| Compound | Case | Functional | Remark | Free-surface segregation energy from a substitutional site in bulk Ir (negative if bound) (solute on the TiN fracture surface) [eV] |
|---|---|---|---|---|
| aluminum at the coincidence-lattice interface between the (111) face of Ir and the (001) face of TiN | solute coverage 1 atom per 1.02 nm², 16:11 coincidence cell, 4.3° rotation, TiN strained 3.6% and 0.3% | r2SCAN | not checked against measurements; an idealized interface, with no sites tried inside the TiN | 2.60 |